DFT results

Formula	Symmetry	System	Method	Computed band gap [eV]	expt.
orthorhombic ordered Sc₀.₂₅In₀.₅Al₀.₂₅N	Cmmm	under an applied pressure of 1.5 GPa	HSE06 hybrid DFT	2.3	-
monoclinic BiSeI	C2/m	at the lattice parameters of BiSI	RS-DDH	1.7	unstrained BiSeI (Pnma): optical gap = 1.28 eV (optical absorption)